Simulation summary

Task: estimate the r2SCAN meta-GGA result for BaMg2AuIn in I4mm.
Answer: resistivity–mean free path product along the worst axis 18.9 ×10⁻¹⁶ Ω m²